Calculations on tantalum-doped β-Ga₂O₃ (C2/m) at a doping level of 9.5×10²⁰ cm⁻³ (2.5% of the gallium sites) (periodic array of neutral dopants, site beside 6 O, at the undoped r2SCAN lattice, site symmetry m, no spin-orbit coupling) with r2SCAN (remark: not checked against measurements) yield a magnetic moment per dopant of 0.99 μB, a magnetic moment on Ta of 0.71 μB and a magnetic moment on Ta's neighbors of 0.00 μB.